DFT results

wurtzite GaN (P63mc), Au on Ga's site, charge 0, spin 1, about Cs symmetry, nucleus: Ga with 4 N at 1.94 to 1.95 Å, 3.24 Å from the atom with the most spin, mean of 2 alike by HSE06 (remark: the ground state is unsure; the isotropic part lacks core polarization) -> principal ⁶⁹Ga hyperfine value (smallest in size) -25.5 MHz, principal ⁶⁹Ga hyperfine value (middle in size) -26.1 MHz, principal ⁶⁹Ga hyperfine value (largest in size) -27.1 MHz
GaP, Nb at the Ga position (Nb_Ga), charge +1, spin 1/2, about D2d symmetry, nucleus: Ga with 4 P at 2.35 to 2.41 Å, 3.88 Å from the atom with the most spin, mean of 4 alike by HSE06 (remark: the isotropic part lacks core polarization) -> principal ⁶⁹Ga hyperfine value (smallest in size) 2.54 MHz, principal ⁶⁹Ga hyperfine value (middle in size) 4.87 MHz, principal ⁶⁹Ga hyperfine value (largest in size) 4.94 MHz
GaAs, N-S pair (N_As–S_As), charge 0, spin 1/2, about Cs symmetry, nucleus: Ga with 1 N at 2.05 Å and 3 As at 2.48 to 2.51 Å, 3.38 Å from the atom with the most spin by HSE06 (remark: this charge is never the stable one; probably depends on the cell's size; the isotropic part lacks core polarization) -> principal ⁶⁹Ga hyperfine value (smallest in size) 297 MHz, principal ⁶⁹Ga hyperfine value (middle in size) 300 MHz, principal ⁶⁹Ga hyperfine value (largest in size) 317 MHz
β-Ga₂O₃, Re at the Ga position (Re_Ga), charge +2, spin 1, on the Ga site with 6 O at a mean 2.00 Å, about C1 symmetry, nucleus: Ga with 4 O at 1.81 to 1.90 Å, 3.42 Å from the atom with the most spin by HSE06 (remark: the isotropic part lacks core polarization) -> principal ⁶⁹Ga hyperfine value (smallest in size) 14.9 MHz, principal ⁶⁹Ga hyperfine value (middle in size) 15.0 MHz, principal ⁶⁹Ga hyperfine value (largest in size) 19.9 MHz